First-principles data

DFT (r2SCAN) run on Ag5Ca2Zn4 [#69] finished: resistivity–mean free path product along the worst axis = 16.9 ×10⁻¹⁶ Ω m²
r²SCAN+rVV10 run on Cs2I4Po [#139] finished: mean Cs Bader volume = 39.8 Å3, mean Po Bader volume = 42.0 Å3, mean I Bader volume = 53.2 Å3
DFT (r2SCAN) run on PrMgGa [P-62m] finished: ε2 at 0.5 eV excluding the intraband (Drude) term = 25, ε2 at 0.75 eV excluding the intraband (Drude) term = 44, ε2 at 1 eV excluding the intraband (Drude) term = 41, ε2 at 1.25 eV excluding the intraband (Drude) term = 40, ε2 at 1.5 eV excluding the intraband (Drude) term = 31, ε2 at 2 eV excluding the intraband (Drude) term = 27
DFT (r2SCAN) run on Cu2HfSc3 [#99] finished: hafnium site moment = 0.07 μB
r²SCAN+U+rVV10 run on Br8Mn2Tl3 [#12] finished: band center ε_4p − EF of occupied Br states = -1.77 eV
r²SCAN+U run on NiSnF6 [R-3] finished: bulk elastic modulus = 30 GPa
r²SCAN+U+rVV10 run on Rb3Cd2MnBr9 [P-3m1] finished: magnetization M = 0.00 μB per atom
DFT (r2SCAN) run on AuCuNNi2 [#123] finished: absorption cross section per particle volume (C_abs/V) for a small sphere immersed in water, 400 to 700 nm = 16 μm²/μm³, absorption cross section per particle volume (C_abs/V) for a small sphere immersed in water, 700 to 1350 nm = 7.1 μm²/μm³
r²SCAN+rVV10 run on Cs3HgI3 [#148] finished: energy above hull (E_hull) = 141 meV/atom, cohesive energy (E_coh) = 2.47 eV per atom, ρ = 3.89 g/cm^3, SOC-corrected formation energy = -1.381 eV per atom
DFT (r2SCAN) run on Al2La3Sn4 [#12] finished: ε2 at 3 eV excluding the intraband (Drude) term = 18, ε2 at 5 eV excluding the intraband (Drude) term = 7.6
r²SCAN+rVV10 run on BaCl6PuTl [#163] finished: electron density-of-states effective mass = 15 m0, electron effective density of states (Nc) at 300 K = 1.5e+21 per cm³, CB1–CB2 separation within the CBM spin channel = 0.00 eV, energy of the opposite-spin conduction band minimum above the CBM = 1.61 eV, density of states effective mass of holes = 24 m0, 300 K effective density of valence-band states NV = 2.9e+21 per cm³
DFT (r2SCAN) run on calcium tantalum oxynitride (CaTaO2N) [#140] finished: electron density-of-states effective mass = 2.0 m0, electron effective density of states (Nc) at 300 K = 7.1e+19 per cm³, energy separation between the two lowest conduction bands = 0.33 eV, effective mass of a hole (m*h) = 0.42 m0, density of states effective mass of holes = 1.2 m0, 300 K effective density of valence-band states NV = 3.5e+19 per cm³
DFT (r2SCAN) run on Co2CrNi9 [#123] finished: chromium site moment = 2.66 μB, cobalt site moment = 2.07 μB
DFT (r2SCAN) run on Fe2NiSe4 [#12] finished: logarithmic volume derivative of the magnetic moment = 1.23, bulk modulus = 48.3 GPa
hybrid DFT (HSE06) run on AsGaO3 [#54] finished: calculated min. direct gap = 3.25 eV, calculated band gap in the presence of spin-orbit coupling = 3.24 eV
r²SCAN+rVV10 run on AgBr6LiRu [#163] finished: number of 4d electrons per silver atom in filled states = 9.8, band center ε_4d − EF of occupied Ag states = -2.94 eV, number of 4d electrons per ruthenium atom in filled states = 6.6, band center ε_4d − EF of occupied Ru states = -3.07 eV, number of 4p electrons per bromine atom in filled states = 5.4, band center ε_4p − EF of occupied Br states = -2.79 eV